Zr2Se [C2/m] / r²SCAN / reflectance (450 nm): 40 % / reflectance (550 nm): 46 % / reflectance (633 nm): 50 % / reflectance (650 nm): 51 %
ScHfFeCu [P4mm] / r²SCAN / reflectance (450 nm): 44 % / reflectance (550 nm): 45 % / reflectance (633 nm): 46 % / reflectance (650 nm): 47 %
Nb₁₄S₅ [#62] / r²SCAN / reflectance (450 nm): 55 % / reflectance (550 nm): 57 % / reflectance (633 nm): 60 % / reflectance (650 nm): 60 %
TiPtSi [Pnma] / r²SCAN / reflectance (450 nm): 50 % / reflectance (550 nm): 50 % / reflectance (633 nm): 52 % / reflectance (650 nm): 53 %
SrCaGa2Sn2 [P63/mmc] / r²SCAN / reflectance (450 nm): 54 % / reflectance (550 nm): 52 % / reflectance (633 nm): 51 % / reflectance (650 nm): 51 %
HfTi₂C₃ [#71] / r²SCAN / reflectance (450 nm): 44 % / reflectance (550 nm): 45 % / reflectance (633 nm): 46 % / reflectance (650 nm): 47 %
HfZrSnN [#187] / r²SCAN / reflectance (450 nm): 57 % / reflectance (550 nm): 54 % / reflectance (633 nm): 51 % / reflectance (650 nm): 51 %
ordered Mg₁.₅Zn₃.₅Au₂ [#12] / r²SCAN / reflectance (450 nm): 69 % / reflectance (550 nm): 70 % / reflectance (633 nm): 73 % / reflectance (650 nm): 73 %
Mg5InAl [P4/mmm] / r²SCAN / reflectance (450 nm): 80 % / reflectance (550 nm): 79 % / reflectance (633 nm): 78 % / reflectance (650 nm): 79 %
La2NiRh3As4 [P-4m2] / r²SCAN / reflectance (450 nm): 42 % / reflectance (550 nm): 42 % / reflectance (633 nm): 43 % / reflectance (650 nm): 43 %
Ba₃Mg₇Ge₄ [#12] / r²SCAN / reflectance (450 nm): 52 % / reflectance (550 nm): 50 % / reflectance (633 nm): 49 % / reflectance (650 nm): 49 %
Mg2Ag7 [Cmcm] / r²SCAN / reflectance (450 nm): 83 % / reflectance (550 nm): 91 % / reflectance (633 nm): 91 % / reflectance (650 nm): 91 %